First-principles data

With PBEsol, we obtain for In4Te2SeS (Fmm2) (at p = 4 GPa) a longest In–X distance (X = first-shell neighbor) of 3.425 Å and a dilatation ΔV/V of -11.78 %. With PBEsol, we obtain for InGaAl4N6 (Cm) (-1.6% biaxial strain parallel to (100)) a longest In–X distance (X = first-shell neighbor) of 2.112 Å and a strain along the (100) plane normal of 1.276 %. With PBEsol, we obtain for In4PSb3 (Cm) (+1.6% biaxial strain parallel to (010)) a longest In–X distance (X = first-shell neighbor) of 2.899 Å and a strain along the (010) plane normal of -1.064 %. With LDA, we obtain for AgZn2InSe4 (Pm) (-3.6% biaxial strain parallel to (001)) a longest In–X distance (X = first-shell neighbor) of 2.591 Å and a strain along the (001) plane normal of 4.166 %.